r²SCAN run on InGaZnO4 (amorphous, quench rate = 270 K/ps), Zn atom (bonded to 4 O; 3.60 Å from the defect) at interstitial H (charge -1; as a hydroxyl; nearest metals In at 2.5 Å, In at 2.5 Å, In at 2.8 Å, Zn at 2.8 Å and In at 3.0 Å) (remark: not checked against measurements; a learned potential made the glass; metals trap two of the electrons, and in HSE06 such forms are almost never as stable as charge +1; without the cell's charged background, about 0.2 eV higher per unit of positive charge; with the core hole its sign may differ) finished: initial-state Zn 1s binding energy relative to the average for zinc in the defect-free film = 0.27 eV, initial-state contribution to the Zn 1s binding energy shift, referenced to the same atom with no defect present = -0.08 eV